Crystal & Symmetry & Method & Remark & Result & lab value \\
\hline
CrTaO$_{4}$ & Pmc2$_{1}$ & r2SCAN+U & the magnetic order is undecided & maximum on-site magnetic moment 2.45 μB; μ_0M_s 0.49 T; energy change from FM to the most stable non-FM ordering 0.0 meV per magnetic atom & - \\
VAl$_{3}$B$_{8}$ & P6/mmm & r²SCAN & - & maximum on-site magnetic moment 0.80 μB; μ_0M_s 0.00 T; absolute spin polarisation at the Fermi level 0.00 %; energy change from FM to the most stable non-FM ordering -32 meV per magnetic atom & - \\
Er$_{2}$Mo$_{2}$O$_{7}$ & P2$_{1}$ & r2SCAN+U & 4f moments left out; the magnetic order is undecided & maximum on-site magnetic moment 1.08 μB; μ_0M_s 0.35 T; energy change from FM to the most stable non-FM ordering 0.0 meV per magnetic atom & - \\
BaRu2O8 & C2/m & r²SCAN & the magnetic order is undecided & maximum on-site magnetic moment 0.39 μB; μ_0M_s 0.13 T; absolute spin polarisation at the Fermi level 100 %; energy change from FM to the most stable non-FM ordering 4 meV per magnetic atom & - \\
triclinic TiMnGeO5 & P-1, no. 2 & r2SCAN+U & - & maximum on-site magnetic moment 4.17 μB; μ_0M_s 0.00 T; energy change from FM to the most stable non-FM ordering -2 meV per magnetic atom & - \\
alpha-MnTe & P6$_{3}$/mmc & r²SCAN & - & maximum on-site magnetic moment 4.38 μB; μ_0M_s 0.00 T; energy change from FM to the most stable non-FM ordering -151 meV per magnetic atom & ordered moment = 5 μB (NiAs type, for Mn) \\
Mg3GeBr3 & Pm-3m & GGA-PBEsol & the magnetic order is undecided & maximum on-site magnetic moment 0.18 μB; μ_0M_s 0.00 T; absolute spin polarisation at the Fermi level 0.00 %; energy change from FM to the most stable non-FM ordering 0.0 meV per magnetic atom & - \\
NbVO$_{4}$ & C2/m & r2SCAN+U & - & maximum on-site magnetic moment 1.47 μB; μ_0M_s 0.00 T; energy change from FM to the most stable non-FM ordering -7 meV per magnetic atom & - \\